Sr2Rh2Ga3 (space group C2/m, #12), Co replacing Rh (Co_Rh), 1 in 8 by DFT (PBEsol) (remark: doubtful: the cells may differ in a second way, such as a distortion that only some of them made, so their differences needn't come from the stated change) => substitution energy 1.19 eV
LaIr2SnSb (space group Cmme, #67), In replacing Sn (In_Sn), 1 in 6 by TM (remark: doubtful: it includes the strain energy of another functional's geometry) => substitution energy 0.55 eV
vysotskite (palladium sulfide), Cl replacing S (Cl_S), 1 in 16 by SCAN+rVV10 (remark: doubtful: it includes the strain energy of another functional's geometry) => substitution energy 0.50 eV
Al3BP3As (space group Pmm2, #25), C replacing As (C_As), 1 in 4 by r2SCAN+D3(BJ) => substitution energy 1.34 eV
CaPt3B (space group P4mm, #99), S replacing B (S_B), 1 in 8 by r2SCAN meta-GGA (remark: doubtful) => substitution energy -0.07 eV
In5S7 (space group C2/m, #12), Se replacing S (Se_S) (site 3 of 4), 1 in 21 by r2SCAN meta-GGA => substitution energy 0.19 eV
HfTi6SiC4 (space group P-6m2), Ag substituting for Ti (site 2 of 3), 1 in 24 by DFT (PBEsol) => substitution energy 2.98 eV
AlB2-type zirconium diboride (space group P6/mmm, #191), vanadium replacing Zr, 1 in 8 by HSE06 hybrid DFT => substitution energy 1.85 eV
Ba2Au4ZnGa3 (space group C222, #21), Si replacing Ga (Si_Ga) (4-fold site), 1 in 9 by DFT (PBEsol) => substitution energy 0.04 eV
Ba2TiMoO6 (space group I4/mmm), S substituting for O, 1 in 18 by r2SCAN+rVV10 (remark: doubtful: it includes the strain energy of another functional's geometry) => substitution energy 4.25 eV
beta-ZrSi (space group Cmcm), Ge substituting for Si, 1 in 12 by r2SCAN+SOC => substitution energy 0.28 eV
copper(I) tetracyanoborate (space group P-43m, #215), Te replacing Cu (Te_Cu), 1 in 4 by r2SCAN meta-GGA => substitution energy 3.48 eV
Si4CGe3 (space group I-42m, #121), N replacing C (N_C), 1 in 8 by DFT (PBEsol) (remark: doubtful) => substitution energy -0.55 eV
MgHgSi2P4 (space group I-4), Ag substituting for Mg, 1 in 8 by DFT (PBEsol) => substitution energy 1.89 eV
Pb7S3Se3Te (space group Cm, #8), Sn replacing Pb (Sn_Pb) (site 2 of 7), 1 in 21 by MACE-MPA-0 (machine-learned potential) => substitution energy 0.30 eV
Al8C3N4 (space group R-3m, #166), In replacing Al (In_Al) (next to 1 N), 1 in 24 by r2SCAN+D4 (remark: doubtful: it includes the strain energy of another functional's geometry) => substitution energy 2.94 eV
Mn3Ni (space group Fmmm, #69), Al replacing Ni (Al_Ni), 1 in 8 by DFT (PBEsol) (remark: doubtful) => substitution energy -0.06 eV
alpha-chromium, substitutional Sb (Sb_Cr), 1 in 32 by AM05 => substitution energy 1.11 eV
ordered In0.6Ga0.4P0.8As0.2 (space group Cm, #8), Pb replacing Ga (Pb_Ga) (site 2 of 2), 1 in 6 by DFT-LDA (remark: doubtful: it includes the strain energy of another functional's geometry) => substitution energy 1.59 eV
germanium (space group P4_32_12, #96), substitutional Sn (Sn_Ge) (site 1 of 2), 1 in 48 by DFT (PBEsol) => substitution energy 0.25 eV
paramontroseite VO2 (space group Pnma), Rh substituting for V, 1 in 8 by DFT (PBEsol) => substitution energy 4.37 eV
Sr2PbO4-type cadmium stannate, Se replacing O (Se_O) (5-fold site), 1 in 16 by DFT (PBEsol) => substitution energy 2.94 eV
Zn2GaNO2 (space group Cmc2_1, #36), Ge replacing Ga (Ge_Ga), 1 in 6 by MACE-MPA-0+D3(BJ) (machine-learned potential) => substitution energy 1.18 eV
CoPtGe2 (space group P21/m), Ru substituting for Co, 1 in 8 by SevenNet-l3i5 (machine-learned potential) => substitution energy 0.00 eV